First-principles data

crystal, symmetry, theory, result
Pd5Al, P-62m, r²SCAN, interband ε2 (0.5 eV) 79; interband ε2 (0.75 eV) 55; interband ε2 (1 eV) 50; interband ε2 (1.25 eV) 39; interband ε2 (1.5 eV) 27; interband ε2 (2 eV) 18
Cs4YNp3S8, No. 166, r2SCAN+rVV10, net magnetic moment 0.75 μB per atom
LiPO2F2, No. 15, r2SCAN shifted to the HSE06 gap, refractive index at long wavelengths 1.38; electronic permittivity 1.90; refractive index at 589 nm 1.38; birefringence at long wavelengths 0.014; birefringence at 589 nm 0.014; Abbe number 94
CsU2O6, No. 74, HSE06, theoretical least direct gap 2.88 eV
LiScPaS4, No. 74, r²SCAN, mean Bader basin volume (Li) 4.2 Å³; mean Bader basin volume (Sc) 10.2 Å³; mean Bader basin volume (Pa) 20.1 Å³; mean Bader basin volume (S) 33.0 Å³
CuMg14ZnO16, No. 123, HSE06, theoretical band gap 3.06 eV
La3ZnN, No. 62, r2SCAN+rVV10, permittivity at 633 nm (ε1) -2.4; permittivity at 633 nm (ε2) 20
SrLaTcN4, P21/m, r2SCAN shifted to the HSE06 gap, refractive index at long wavelengths 2.48; electronic permittivity 6.17; refractive index at 589 nm 2.65; birefringence at long wavelengths 0.152; birefringence at 589 nm 0.181; Abbe number 11